DFT results

Formula, System, Functional, Remark, Arrhenius parameter Ea for the rate constant from the adsorbed state at 250 °C [eV], "lg(k/s⁻¹) for the reaction starting from the adsorbed state, 250 °C", log10(k_rev/s⁻¹) at 250 °C, "Arrhenius desorption energy E_des of the gaseous product, T = 250 °C [eV]", log10 of the desorption rate constant of the gaseous product in s⁻¹ at 250 °C, lg of the reactive collision probability at the surface at 250 °C
amorphous SiO₂ with 4.1 OH/nm², "reaction C8H11O2Si* + H2 → C8H12O2Si + H* at a full inhibitor layer of trimethoxy(phenyl)silane (bound by SiPh(OMe)3 + H* → SiC8H11O2* + CH4O; 2.1 per nm²), cell footprint 1.45 nm², gas pressure set to 10 Pa", transition-state theory on ωB97M-V//r2SCAN+rVV10, r2SCAN+rVV10 missed its lab check on layers' densities and losses; one patch of a glass that a learned potential made; the slab has a lower form, 2.70, -16.9, -1.3, 0.74, 11.7, -29.3